First-principles data

crystal	space group	system	functional	remark	minimum C–Sb interatomic distance in charge state +4 [Å]	minimum C–Te interatomic distance in charge state +3 [Å]	minimum C–Te interatomic distance in charge state -2 [Å]
BiSbTe₃	P2/m	point defect Cᵢ, an ordered alloy	HSE06	this charge state isn't settled	2.18	2.07	2.11